{"formula": "Ca2Sc3Ge2Si3", "sg": "Cmcm", "xc": "PBE", "theoretical density [g/cc]": 3.58, "energy relative to competing phases [meV/atom]": 67, "atomisation energy per atom [eV atom⁻¹]": 4.43, "density of states at the Fermi level [per eV per atom]": 0.49}
{"formula": "KBaIrP2 (potassium barium iridium phosphide)", "sg": "Cmcm, No. 63", "xc": "PBE", "theoretical density [g/cc]": 5.51, "energy relative to competing phases [meV/atom]": 145, "atomisation energy per atom [eV atom⁻¹]": 4.02, "density of states at the Fermi level [per eV per atom]": 0.38}
{"formula": "BaPbUO6 (barium lead uranium oxide)", "sg": "Cmcm, No. 63", "xc": "r²SCAN", "theoretical density [g/cc]": 8.23, "energy relative to competing phases [meV/atom]": 157, "atomisation energy per atom [eV atom⁻¹]": 5.50, "density of states at the Fermi level [per eV per atom]": 0.05}
{"formula": "Sr3Cd2Zn4Ga4Ge2", "sg": "I4/mmm, No. 139", "xc": "r²SCAN", "theoretical density [g/cc]": 6.14, "energy relative to competing phases [meV/atom]": 12, "atomisation energy per atom [eV atom⁻¹]": 2.59, "density of states at the Fermi level [per eV per atom]": 0.27}